First-principles data

gas-phase ion-pair formation e⁻ + IrCp(CO) → IrCp⁻ + CO⁺ + e⁻ by ωB97M-V//ωB97X-D3(BJ) (remark: not checked against measurements; a ground state's spin is unsure) -> thermochemical threshold energy at 0 K 15.88 eV